gas-phase reaction Si(CH$_3$)$_3$(N(CH$_3$)$_2$) + CH$_3$SH → Si(CH$_3$)$_3$(SCH$_3$) + HN(CH$_3$)$_2$ by PW6B95-D3(BJ)//ωB97X-D3(BJ) => ΔH$_{rxn}$ at 298 K -9.3 kJ/mol
S absorbed interstitially below the stepped Ir(211) surface, 1.4 sulfur atoms per nm², in the most stable of the sites lying up to 2.15 Å under the surface by rev-vdW-DF2 (remark: a host atom moved far off its site) => S vibrational frequency (lowest of three modes, frozen lattice) 262 cm-1, middle of the three vibrational frequencies of S (host atoms fixed) 396 cm-1, vibrational wavenumber of S in the frozen host (highest of its three modes) 398 cm-1
activated complex for phosphorus diffusion into the (110) face of CoSi$_2$ terminated by cobalt and silicon, between the most stable absorbed states of P at depths ≤ 2.15 Å and 2.15–4.3 Å, at 1.2 atoms/nm² by rev-vdW-DF2 (remark: the saddle leads to a state with a displaced host atom) => vertical position of P above the clean surface's outermost atoms -2.01 Å, distance from the phosphorus atom to its nearest cobalt neighbor 2.19 Å, distance from the phosphorus atom to its nearest silicon neighbor 2.32 Å, Bader charge on P -0.71 e
adsorbed RuCl4 on the aluminum-terminated (100) surface of RuAl already bearing 2.8 CH3CH(CH2)CH3 per square nanometer, 1.07 nm² of surface per periodic cell by rev-vdW-DF2 (remark: this method missed its lab check on clean surfaces; the layer rearranges into a higher form than its reference, and a lower one may exist) => ΔE$_{ads}$ (negative for stable adsorption) -5.65 eV, shift in adsorption energy vs. the clean surface (positive if weaker) 1.18 eV
*Ru(CH$_2$CHCHCH$_2$)(CO)$_3$ → *Ru(CO)$_3$ + *CH$_2$CHCHCH$_2$ on Ru(0001) (CH$_2$CHCHCH$_2$ precoverage 1.9 nm⁻²), periodic surface cell of 1.59 square nanometres by harmonic transition-state theory on RPBE//rev-vdW-DF2 (remark: a ligand is bound by another atom than usual; may be too fast, as any rise to the separated fragments isn't counted) => log10(k$_1$/s⁻¹), forward step, T = 200 °C 2.6, log10(k$_1$/s⁻¹), forward step, T = 300 °C 4.4, log10(k$_1$/s⁻¹), forward step, T = 400 °C 5.7
Si_Mo–V_S complex in free-standing monolayer 2H-MoS$_2$ by dielectric-dependent range-separated hybrid r²SCAN (remark: such values missed their lab check) => transition level ε(-/2-) measured from the VBM 2.77 eV, transition level ε(-/2-) measured down from the CBM -0.01 eV, Fermi-level position of the -1/-2 charge-state transition, with the vacuum level as zero -3.89 eV
reaction AlH(CH3)2* → AlH(CH3)* + CH3* on Al-terminated γ-TiAl(110) precovered with 3.7 CH3CH(CH3)O per nm², periodic surface cell of 1.37 square nanometres by r²SCAN+rVV10//rev-vdW-DF2 (remark: the same calculation in rev-vdW-DF2 missed its lab check on clean surfaces' barriers; the layer rearranges into a higher form than its reference, and a lower one may exist; the search may have missed a lower arrangement of the layer; the barrier may be far too high, as the top wasn't joined to the reactant; any barrier to entering the layer is left out; no saddle, as the path falls straight to the products; the slab's lower magnetic state isn't used; further bonds break past the saddle) => apparent activation energy along the proposed path, relative to the reactant in the gas phase -0.79 eV
amorphous In-Ga-Zn oxide (In:Ga:Zn = 2:1:3), O atom (bonded to 3 In and 1 Zn; 3.88 Å from the defect) at an O vacancy (charge +2; the missing O was bonded to 2 In and 2 Zn; nearest metals Zn at 2.1 Å, In at 2.3 Å, In at 2.3 Å, Zn at 2.4 Å and Zn at 3.5 Å) by LAK on r²SCAN geometries (remark: such values missed their lab check; a learned potential made the glass) => C_Q(¹⁷O) -1.75 MHz